Ge4SSe2Te (Pm) (-2% uniaxial strain along [100]) was studied in rev-vdW-DF2, where its unit-cell parameter a equals 4.374 Å, its b equals 3.951 Å, its c-axis lattice parameter equals 11.16 Å, its ρ equals 5.235 g/cm3, its average distance from each atom to its closest neighbor equals 2.554 Å and its shortest S nearest-neighbour distance equals 2.402 Å.